| crystal | theory | calculated minimum direct band gap [eV] | crystallographic density Dx [g/cm3] | decomposition energy (negative if stable) [meV/atom] | expt. |
|---|---|---|---|---|---|
| wurtzite-stannite Cu2HgSiS4 | HSE06 | 1.69 | 5.14 | -30 | density 5.2271 g/cm³ (orthorhombic, X-ray density) |